LaMnNi2 (P4/mmm) by r²SCAN -> volume 19 Å³ per atom
Nb2HgZn2Al2Si2 (P-1) by r²SCAN -> density 6.94 g/cm³, energy above competing phases 113 meV/atom, cohesive energy 3.89 eV/atom, states at Fermi level 0.32 per eV per atom
Hf4Os3Au (Im-3m) by r²SCAN -> theoretical band gap 0.0 eV
KCo4O8 (I4/m), j: 1.25, double counting: following, bands: r2scan, kelvin: 600 by r2SCAN+DMFT at 600 K with J = 1.25 eV -> magnetic ions' share of the states at the poorer edge of the gap by DMFT, taken as 0 if there is no gap or a wide band sets it 0.00 %
La3Cr2N6 (I4/mmm) by GGA-PBEsol -> volume 13 Å³ per atom
LaAuRuO4 (Pmc2_1) by r²SCAN -> volume 14 Å³ per atom
Ge2S3F2 (C2/c) by r2SCAN+rVV10 -> magnetic moment 0.0 μB per atom
Au2(O2)F6 (P2_1) by r2SCAN+rVV10 -> formation energy -0.9 eV per atom